{"compound": "the reaction Ru(acac)3(g) + SiH3CH3(g) → RuSi(s) + 2 CH2CCCCH2(g) + 6 CO(g) + 19/2 H2(g)", "system": "acac: acetylacetonate", "method": "optB88-vdW//rev-vdW-DF2", "remark": "this method missed its lab check, putting depositions too far uphill", "electronic reaction energy [eV]": 16.03, "reaction free energy with each gas at 1 bar (200 °C) [eV]": 3.10, "reaction free energy with each gas at 1 bar (300 °C) [eV]": 0.89, "reaction free energy with each gas at 1 bar (400 °C) [eV]": -1.32}
{"compound": "Al(C2H5)3* on Al-terminated Al3Ta(110)", "method": "detailed balance with unit sticking on rev-vdW-DF2", "remark": "this method missed its lab check on binding energies; some starts fell apart, so it may be short-lived", "log10 of the desorption rate constant in s⁻¹ (200 °C)": 4.6, "log10 of the desorption rate constant in s⁻¹ (300 °C)": 7.0, "log10 of the desorption rate constant in s⁻¹ (400 °C)": 8.8}
{"compound": "hafnon (hafnium silicate)", "system": "Al atom occupying a Si lattice site, most stable geometry for each charge state", "method": "DD-r2SCAN", "remark": "not checked against measurements", "lowest principal value of the elastic dipole (positive if it expands the crystal) (charge -1, Fermi level at the valence band top) [eV]": 6.1, "middle principal value of the elastic dipole (positive if it expands the crystal) (charge -1, Fermi level at the valence band top) [eV]": 6.1, "highest principal value of the elastic dipole (positive if it expands the crystal) (charge -1, Fermi level at the valence band top) [eV]": 13.5}
{"compound": "a stack of amorphous Al2O3 between TiN(001) electrodes with 5.2 more O per nm²", "method": "HSE", "remark": "one small model of the interface", "number of Bader electrons gained by the electrode per interface area [per nm²]": -5.31}
{"compound": "zinc-blende BP", "space_group": "F-43m", "system": "Mg on B's site, with the pure elements as reservoirs", "method": "HSE", "remark": "not checked against measurements", "formation energy with Fermi level in mid gap [eV]": 4.25, "most stable charge with Fermi level in mid gap [e]": -1, "formation energy with Fermi level at valence band top (charge +1) [eV]": 4.55, "formation energy with Fermi level at valence band top (charge 0) [eV]": 4.67, "formation energy with Fermi level at valence band top (charge -1) [eV]": 5.23}
{"compound": "gas-phase reaction NHBr2 → NHBr + Br", "method": "ωB97M(2)//PBE0-D3(BJ)", "remark": "not checked against measurements", "bond dissociation enthalpy at 298 K [kJ/mol]": 164.4}
{"compound": "amorphous Si3N4 with 4.3 NH2 and 4.3 NH per nm²", "system": "reaction N-[C4H8O]* + HfI4 → N-HfI3* + [C4H8O]I* at a full inhibitor layer of butanal (bound by butanal → C4H8O*; 0.9 per nm²), 1.16 nm² cell", "method": "r2SCAN+rVV10", "remark": "an unconfirmed saddle; one patch of a glass that a learned potential made; the slab has a lower form", "reacting C-I distance at the transition state [Å]": 3.89, "reacting Hf-N distance at the transition state [Å]": 2.09, "reacting C-N distance at the transition state [Å]": 2.86, "reacting Hf-I distance at the transition state [Å]": 2.93}
{"compound": "reaction Pt(MeCp)(CH3)* → Pt(MeCp)* + CH3* on Si-terminated PtSi(011) (axes b < a < c)", "method": "rev-vdW-DF2", "remark": "this method missed its lab check", "activation barrier from the adsorbed reactant [eV]": 0.19}
{"compound": "tetragonal (P42/nmc) ZrO2", "system": "clamped to the polar phase's (111) plane at -3% biaxial strain, in its own lowest orientation", "method": "HSE06 on r2SCAN+rVV10 geometries", "remark": "not checked against measurements; the tetragonal cell is distorted, and is tetragonal only on average", "highest filled level relative to the polar Pca21 film's (aligned at the anions) [eV]": -0.27, "lowest empty level relative to the polar Pca21 film's (aligned at the anions) [eV]": 0.00}
{"compound": "4H-polytype SiC, (000-1) surface with bilayer steps, remaining dangling bonds terminated by H", "system": "reaction Al(CH3)3(g) → Al(CH3)2* + CH3* (dissociative adsorption; Al(CH3)2 goes to the C atom and CH3 to the Si atom) at an atom of a step's edge and a top atom bonded to it (bare Si and bare C), 2.62 nm² supercell", "method": "rev-vdW-DF2//r2SCAN+rVV10", "remark": "not checked against measurements", "adsorption energy before reaction (negative if bound) [eV]": -1.54, "reaction energy (from the separated reactants to the product) [eV]": -3.08}
{"compound": "(2×2)-O/Ru(0001) (0.25 ML, hcp hollow)", "system": "C atom (bonded to H, 2 C and Ru, and to Ru of the surface) of intact adsorbed Ru(EtCp)2, adsorbed at an areal density of 0.99/nm²", "method": "r2SCAN on r2SCAN+rVV10 geometries", "Bader charge of C (ground state) [e]": -0.28, "Bader charge of C (with the core hole, counting its charge) [e]": -1.19, "adsorbate's gain of Bader electrons with the core hole (which overstates the charge transfer)": 0.51}
{"compound": "ligand substitution [Ga(H2O)6]³⁺ + SO3²⁻ → [Ga(SO3)(H2O)5]⁺ + H2O in water", "system": "ligand, in any protonation state: sulfite", "method": "DLPNO-CCSD(T)/CBS//B3LYP-D4 plus ωB97M-V/SMD solvation with no outer waters", "remark": "the same calculation in ωB97M-V/SMD missed its lab check; the method's mean absolute error on like measurements is 9.5 log units", "log10 of the binding constant at 25 °C": 28.0}